{"compound": "SrZrF6", "space_group": "#67", "method": "PBE0", "cell volume per atom [Å³/atom]": 14}